First-principles data

HSE06 predicts that TiV₅ (space group C2/m, No. 12) (remark: doubtful: it relaxed to a cell whose proportions differ from the given one's by over 8%) has a lowest zone-center optical phonon frequency (negative if imaginary) of 105.8 1/cm.